First-principles data

LDA+SOC run on LiFeSn2O6 [R3] finished: total magnetic moment per atom = 0.50 μB per atom
HSE06 hybrid DFT run on Zn8S5Te3 [#8] finished: calculated largest E_g near the Fermi energy = 1.774 eV, calculated energy separation between the highest filled and lowest empty states = 1.774 eV
rigid-ion Morse (force field) run on Sc4GeO8(100) surface [#12], 15.1 Å thick film finished: surface energy = 1.97 J/m²
PET-MAD-S 1.6 (machine-learned potential) run on Al2Ba3GeSi [#44] finished: G_H = 23.38 GPa, E_Hill = 57.99 GPa, Poisson's ratio from the Hill-averaged bulk and shear moduli = 0.240, longitudinal wave velocity of the polycrystalline aggregate = 4.016 km/s, isotropic aggregate V_S = 2.348 km/s, Θ_D (elastic) = 244.9 K
r2SCAN meta-GGA run on LaCo2Pt3 [Cmmm] finished: lattice parameter a = 5.016 angstrom, cell parameter along the b axis = 9.735 angstrom, cell parameter along the c axis = 4.274 angstrom, calculated density = 13.40 g cm⁻³, mean distance to the closest neighbouring atom = 2.659 angstrom, mean nearest-neighbour (NN) distance of cobalt for a coordination number of 8 = 2.592 angstrom
DFT (PBEsol) run on TlSe-type GaInSe2(100) surface, 8.1 Å thick film finished: surface energy = 0.15 J/m²
r2SCAN meta-GGA run on Al2Fe5Si [#69], point defect Si_Al[0], supercell size: 32 atoms finished: degree of spin polarisation around E_F = 1.52 %, net spin magnetisation per cell = 0.355 μB, max. atomic spin moment m_s = 2.570 μB
r2SCAN meta-GGA run on Al2In2PSb3 [#1], point defect Sn_Sb (site 2 of 3), 1 out of 12 finished: ΔE_sub = 1.18 eV
r2SCAN meta-GGA run on TiTa2Si2 [P4/mbm], Ge substituting for Si, 1 in 12 finished: electronic DOS in a window of about ±0.4 eV centered on the Fermi energy = 0.318 states/eV per atom
DFT-LDA run on Ru7Sc4Ge6 [#229] finished: electronic DOS in a window of about ±0.4 eV centered on the Fermi energy = 0.725 states/eV per atom
r2SCAN meta-GGA run on SnIn2Te [#122], point defect Cd_In, 1 out of 16 finished: lattice parameter a = 6.642 angstrom, cell parameter along the c axis = 13.23 angstrom, doped-site bond distance d_avg, averaged over the 4 nearest neighbours = 2.850 angstrom, ΔV/V (per-atom volumes) = -0.813 %
optPBE-vdW run on FeScSi [#129], point defect Os_Fe, 1 out of 8 finished: electronic DOS in a window of about ±0.4 eV centered on the Fermi energy = 0.766 states/eV per atom